Ag2Fe2TeSe3 in C2
functional: DFT (r2SCAN)
volume: 25.3 Å³/atom

Sr<sub>2</sub>NbMoO<sub>6</sub> in No. 5
functional: DFT (r2SCAN)
density: 5.88 g/cm³
energy above competing phases: 17 meV/atom
cohesive energy: 6.17 eV/atom